Simulation summary

Task: estimate the RPBE ΔSCF on r²SCAN+rVV10 geometries result for a Cl atom (bonded to Ti, and to 3 Ru of the surface) of intact adsorbed TiCl4 on Ru(0001), with a quarter layer of O in hcp hollows (2×2) (coverage 0.99 per nm²) (remark: not checked against measurements; partly dissociated, with a bond stretched by over 18%; at best metastable, as a reacted form is lower; a bond of the surface opens).
Answer: core-level Cl 2p3/2 binding-energy shift (relative to Cl bonded to Ti in gaseous TiCl4, after adding the adsorbate-free surface's work function) -1.99 eV

Task: estimate the HSE06 ΔSCF on r²SCAN+rVV10 geometries result for a Cl atom (bonded to Zn; accepting an H bond from O; one of 2 alike) of intact adsorbed ZnCl2 on hydroxylated (0001) surface of α-Al2O3 with a bridging OH density of 15.3 nm⁻² (coverage 0.73 per nm²) (remark: not checked against measurements).
Answer: core-level Cl 2p3/2 binding-energy shift (relative to Cl bonded to Zn in gaseous ZnCl2) -3.61 eV

Q: What does HSE06 ΔSCF on r²SCAN+rVV10 geometries give for a Cl atom (bonded to Ta; Cl-Ta 2.25 Å) of intact adsorbed TaCl5 on α-cristobalite SiO2(101) surface with 4.9 single silanol groups per nm² (coverage 0.61 per nm²) (remark: not checked against measurements)?
A: The core-level Cl 2p3/2 binding-energy shift (relative to Cl bonded to Ta in gaseous TaCl5, 2.27 Å from its heavy neighbour) is -0.91 eV.

Task: estimate the r²SCAN ΔSCF on r²SCAN+rVV10 geometries result for a Cl atom (bonded to Zr, and to 2 Hf of the surface) of intact adsorbed ZrCl4 on hydroxylated monoclinic HfO2(-111), with 2.3 terminal OH and 2.3 bridging OH per nm² (coverage 0.76 per nm²) (remark: not checked against measurements; at best metastable, as a reacted form is lower; a bond of the surface opens).
Answer: core-level Cl 2p3/2 binding-energy shift (relative to Cl bonded to Zr in gaseous ZrCl4) -2.46 eV, initial-state part of the Cl 2p3/2 shift (relative to Cl bonded to Zr in gaseous ZrCl4) -1.11 eV and final-state (screening) part of the Cl 2p3/2 shift (relative to Cl bonded to Zr in gaseous ZrCl4) -1.35 eV

Q: What does PBEsol ΔSCF on r²SCAN+rVV10 geometries give for a Cl atom (bonded to Al) of intact adsorbed AlCl3 on Mo(110)-(2×1) with 0.5 ML of O in threefold hollow sites (coverage 0.89 per nm²) (remark: not checked against measurements; at best metastable, as a reacted form is lower)?
A: The core-level Cl 2p3/2 binding-energy shift (relative to Cl bonded to Al in gaseous AlCl3, after adding the adsorbate-free surface's work function) is -1.88 eV.

Task: estimate the RPBE ΔSCF on r²SCAN+rVV10 geometries result for a Cl atom (bonded to S, and to Ni of the surface; one of 2 alike) of intact adsorbed SOCl2 on pristine (010) facet of Pnma NiSi (smallest lattice constant b) (coverage 0.89 per nm²) (remark: not checked against measurements; the thin slab distorts; the surface is metastable, as it has a lower form; at best metastable, as a reacted form is lower).
Answer: core-level Cl 2p3/2 binding-energy shift (relative to Cl bonded to S in gaseous SOCl2, after adding the adsorbate-free surface's work function) -3.66 eV

Q: What does PBEsol ΔSCF on r²SCAN+rVV10 geometries give for a Cl atom (in Cl3Hf; bonded to Hf; one of 3 alike) of the adsorbed product of the step Si-H* + HfCl4 → Si-HfCl3* + HCl on H/Si(100)-(2×1) (1 ML, one H per dimer atom) (coverage 0.85 per nm²) (remark: not checked against measurements; the product may have lower forms; less sure, as electrons probably drifted into a level that the hole pulls down)?
A: The core-level Cl 2p3/2 binding-energy shift (relative to Cl bonded to Hf in gaseous HfCl4) is -1.74 eV.

Task: estimate the PBEsol ΔSCF on r²SCAN+rVV10 geometries result for a Cl atom (in ClSi; bonded to Si) of reacted SiH3Cl (split into ClSi (on Ir and O), 2 × H (on Ir) and OH (with O from the slab, with no bond to the surface)) on O-covered Ir(111) (0.25 ML, fcc sites, 2×2) (coverage 0.98 per nm²) (remark: not checked against measurements; other products may be lower).
Answer: core-level Cl 2p3/2 binding-energy shift (relative to Cl bonded to Si in gaseous SiH3Cl, after adding the adsorbate-free surface's work function) -1.79 eV